DFT results

Q: What does optB88-vdW give for GeSi₄C₅ in No. 119?
A: The calculated band gap Eg is 1.78 eV.